Simulation summary

HSE06 on r2SCAN geometries gives an In atom (bonded to 6 O at 2.17 to 2.38 Å) in amorphous In-Ga-Zn oxide (In:Ga:Zn = 2:1:3) (defect-free, quenched sample 2) (remark: such values missed their lab check, which had only other elements; a learned potential made the glass) a ¹¹⁵In NQCC (C_Q) of 138 MHz.
B2GP-PLYP-D3(BJ)//ωB97X-D3(BJ) predicts that the gas-phase dissociative electron attachment e⁻ + SiMe3(NEtMe) → SiMe2(NEtMe) + CH3⁻ (remark: not checked against measurements) has a thermochemical threshold at 0 K of 3.81 eV.
r2SCAN+rVV10//rev-vdW-DF2 gives the reaction 4/3 AlH3(N(CH3)3)(g) + MoCl4(g) → Mo(s) + 4/3 AlCl3(g) + 4/3 N(CH3)3(g) + 2 H2(g) (remark: this method missed its lab check, putting depositions too far uphill) a reaction energy without zero-point or thermal corrections of -3.29 eV, a ΔG<sub>rxn</sub> (200 °C, each gas at 1 bar) of -4.64 eV, a ΔG<sub>rxn</sub> (300 °C, each gas at 1 bar) of -4.90 eV and a ΔG<sub>rxn</sub> (400 °C, each gas at 1 bar) of -5.16 eV.
scalar-relativistic PBE0 predicts that a free pair of neutral chlorine and osmium atoms (lowest electronic state found, relative to the separate atoms) (remark: not checked against measurements; lacks spin-orbit coupling, which matters here) has an energy relative to the separated atoms at R = 1 Å of 129.9 eV, an energy relative to the separated atoms at R = 1.1 Å of 80.75 eV, an energy relative to the separated atoms at R = 1.2 Å of 49.69 eV, an energy relative to the separated atoms at R = 1.3 Å of 30.20 eV, an energy relative to the separated atoms at R = 1.4 Å of 17.77 eV and an energy relative to the separated atoms at R = 1.5 Å of 9.564 eV.
LAK on r2SCAN geometries gives an O atom (bonded to 2 In and 1 Ga; 3.71 Å from the defect) at interstitial H (charge -1; as a hydroxyl; nearest metals Ga at 2.4 Å, Ga at 2.5 Å, Ga at 2.5 Å, Ga at 2.8 Å and In at 2.9 Å) in amorphous ternary oxide containing indium and gallium in a mole ratio of 1 to 1 (remark: such values missed their lab check; a learned potential made the glass; it may ionize in a larger cell; metals trap two of the electrons, and in HSE06 such forms are almost never as stable as charge +1; includes a lasting rearrangement of the glass) a ¹⁷O C_Q of 5.14 MHz.
r²SCAN predicts that SiGe (F-43m) with Sb on 3.7% of the Ge sites (8.7×10²⁰ cm⁻³) (ordered alloy, periodic array of neutral dopants, at the undoped r2SCAN lattice, no spin-orbit coupling) (remark: not checked against measurements) has a doping-induced valence band edge shift (aligned at the host cores) of -0.050 eV, a remaining spectral weight at the top of the valence band of 100 %, a Sb-projected weight of the valence-band edge of 2.9 %, an energy shift of the bottom of the conduction band on doping, with the cores of the host atoms lined up of -0.065 eV, a CBM spectral weight of 99 % and a Sb-projected weight of the conduction-band edge of 4.8 %.
r2SCAN+rVV10 gives polar o-HfO<sub>2</sub> with 6.25% of the cations replaced by La and 1.56% of the O sites left vacant as compensation ((001) film at +1% biaxial strain, one quasi-random Hf30La2O63 cell, single domain, axis 1 the long one and 3 along the polarization as counted from fluorite) a frozen-ion piezoelectric constant e33 of 0.56 C m⁻², a piezoelectric tensor component e33, internal-displacement contribution of -2.30 C m⁻² and a C33 at fixed internal atomic coordinates of 427 GPa.
GGA-PBEsol gives polar o-Hf<sub>0.5</sub>Zr<sub>0.5</sub>O<sub>2</sub> with 6.25% of the cations replaced by Sc and 1.56% of the O sites left vacant as compensation ((111) film at -3% biaxial strain, one quasi-random Hf15Zr15Sc2O63 cell) (remark: not checked against measurements) an a lattice parameter of 5.161 Å, a lattice constant b of 4.982 Å and a lattice constant c of 5.032 Å.
r²SCAN predicts that S on O's site at the I2 stacking fault on (0001) in ZnO (P63mc) (charge 0) has a net atomic charge of S from Bader analysis, site nearest the fault plane of -0.99 e, a d<sub>NN</sub>(S), site closest to fault plane of 2.24 Å, a net atomic charge of S from Bader analysis, far from the fault of -1.00 e, a d<sub>NN</sub>(S) far from the fault of 2.24 Å and a relaxation volume far from the fault of 11.8 Å3.
r2SCAN+rVV10 gives one molybdenum atom on an unsupported, defect-free monolayer of 1T-PtS<sub>2</sub> (where it lands) (remark: this method missed its lab check) a distance of the atom from the monolayer mid-plane of 2.52 Å.
r²SCAN predicts that an O atom (bonded to 1 In and 2 Ga; 3.18 Å from the defect) at an O vacancy holding one H (charge -1; as H on metal; the missing O was bonded to 3 Ga; nearest metals Ga at 1.4 Å, Zn at 2.0 Å, Ga at 2.3 Å, Zn at 3.0 Å and Ga at 3.2 Å) in In-Ga-Zn oxide (amorphous, 1:2:1 metal atomic ratio) (remark: not checked against measurements; a learned potential made the glass; metals trap two of the electrons, and in HSE06 such forms are almost never as stable as charge +1; without the cell's charged background, about 0.2 eV higher per unit of positive charge; with the core hole its sign may differ) has an initial-state O 1s core-level binding energy shift relative to the O average in the defect-free film of -0.54 eV and a defect-induced initial-state shift in the O 1s binding energy of the same atom of -0.29 eV.
r²SCAN predicts that Li migration by the interstitial mechanism in TaSi2 (P6222) (remark: not checked against measurements) has an E<sub>m</sub> along [100] of 1.31 eV, an activation energy for migration in three dimensions of 1.68 eV and a highest saddle-point energy along the Li diffusion path relative to bulk Li of 4.03 eV.